At the EAM (force field) level, TiNi5 [F-43m] shows a v_L (polycrystal) of 5.268 km s⁻¹, a S-wave velocity of the polycrystalline material of 2.805 km s⁻¹ and a Θ_D (elastic) of 405.4 K.

At the PET-OMAD-S (machine-learned potential) level, sodium hexafluoroarsenate(V) [Fm3̄m] (using the NaSbF₆ cell parameters) shows a v_L (polycrystal) of 2.719 km s⁻¹, a S-wave velocity of the polycrystalline material of 1.518 km s⁻¹ and a Θ_D (elastic) of 189.2 K.

According to PET-OMat-S (machine-learned potential), Cu3Au-type MnPt₃ has a v_L (polycrystal) of 4.044 km s⁻¹, a S-wave velocity of the polycrystalline material of 2.052 km s⁻¹ and a Θ_D (elastic) of 277.1 K.

According to GGA-PBE, antiperovskite Ca₃OSn has a v_L (polycrystal) of 5.578 km s⁻¹, a S-wave velocity of the polycrystalline material of 3.502 km s⁻¹ and a Θ_D (elastic) of 404.9 K.

According to PET-OMat-S (machine-learned potential), Fe₄LuP₁₂ [Im3̄] has a v_L (polycrystal) of 7.495 km s⁻¹, a S-wave velocity of the polycrystalline material of 4.617 km s⁻¹ and a Θ_D (elastic) of 632.8 K.

In the lab, Nb0.5Mo0.5 (alloy, bcc, Im-3m) shows a Debye temperature of 380 K (calorimetric). At the GGA-PBE level, MoNb [Pm3̄m] shows a v_L (polycrystal) of 5.907 km s⁻¹, a S-wave velocity of the polycrystalline material of 2.962 km s⁻¹ and a Θ_D (elastic) of 385.0 K.

At the r2SCAN+rVV10 level, ordered K₀.₅Rb₀.₅Au [Fm3̄m] shows a v_L (polycrystal) of 2.181 km s⁻¹, a S-wave velocity of the polycrystalline material of 1.200 km s⁻¹ and a Θ_D (elastic) of 126.5 K.

At the PET-OMAD-S (machine-learned potential) level, GaGeSc₃ [Pm3̄m] shows a v_L (polycrystal) of 5.571 km s⁻¹, a S-wave velocity of the polycrystalline material of 3.239 km s⁻¹ and a Θ_D (elastic) of 369.1 K.